Simulation summary

With DFT-PBEsol, we obtain for Zn₃As₂O₈ in P1̄ a theoretical bandgap energy of 1.94 eV.

Calculations on a (110) slab of ordered W₀.₁Mo₀.₉ in P4/mmm (slab thickness = 4.4 Å) with DFT-PBEsol yield a theoretical bandgap energy of 0.00 eV.